| Compound | Symmetry | System | Theory | Remark | Net spin moment of the cell [μB] | Largest spin moment on one atom [μB] |
|---|---|---|---|---|---|---|
| In3AlN4 | P3m1 | neutral N interstitial, 32-atom cell | PW91 | - | 1.062 | 0.370 |
| LaO8Ta2Y | P2 | tantalum-site tungsten (W_{Ta}) (site 1 of 2), sublattice concentration 1/4 | r2SCAN | - | 1 | 0.791 |
| Ge2SbScTe5 | P3m1 | scandium-site titanium (Ti_{Sc}), sublattice concentration 1/4 | rev-vdW-DF2 | - | 0.997 | 0.695 |
| SSeSn | P-3m1 | tin-site tantalum (Ta_{Sn}), doped with 25% tantalum, biaxially strained by -0.8% in the ordered crystal's own (0001) plane | PBE+D3(BJ)-ATM | doubtful: the moment doesn't fit the electron count, so bands are partly filled on this k-mesh | 0.538 | 0.290 |
| ordered Ge0.5Sn2.5N4 | F-43m | tin-site antimony (Sb_{Sn}) (4-fold site), dopant: Sb, 20% | r²SCAN+D3(BJ) | doubtful | 0.190 | 0.032 |
| ordered Hf0.5Ti0.5O2 | Cm | oxygen-site nitrogen (N_{O}) (next to 1 Hf and 2 Ti), dopant: N, 6.25% | PBE | - | 1 | 0.596 |
| Cu2O5S2Sc2Sr3 | I4/mmm | sulfur-site arsenic (As_{S}), sublattice concentration 1/4 | TPSS | doubtful | 0.146 | 0.021 |
| ordered SnS1.75Se0.25 | Pm | tin-site bismuth (Bi_{Sn}) (site 4 of 4), sublattice concentration 1/8 | r²SCAN+D3(BJ) | doubtful: the moment doesn't fit the electron count, so bands are partly filled on this k-mesh | 0.556 | 0.067 |
| 2H graphite (carbon) | - | neutral interstitial carbon (C_{i}), supercell of 36 atoms | PBE | doubtful: the moment doesn't fit the electron count, so bands are partly filled on this k-mesh | 1.786 | 0.329 |
| LiNbO2 | P63/mmc | F substituting for O, 1 in 16 | r2SCAN | doubtful | 0.120 | 0.028 |
| rubidium nickel trichloride | P63/mmc | neutral rubidium monovacancy (V_{Rb}), supercell of 30 atoms | PBE | - | 11 | 1.347 |
| In2N4ScY | R-3m | nitrogen-site carbon (C_{N}) (next to 3 In and 3 Sc), sublattice concentration 1/16 | r2SCAN | - | 1 | 0.270 |